Compound  System  Theory  Remark  Segregation energy from a substitutional site in bulk Al3Sc (negative if bound) (most stable site) [eV]
Cu substituting for Al at the Σ5 (310)[001] symmetric tilt grain boundary in L12 Al3Sc  one solute atom per 1.06 nm²  r2SCAN  not checked against measurements  -0.71